[HSE06 on r2SCAN+rVV10 geometries] rock-salt MgO with 1 Zn for Mg in 16 formula units, stress-free (remark: not checked against measurements): E − [0.937 E(rs-MgO) + 0.063 E(wz-ZnO)] = 14.8 meV per formula unit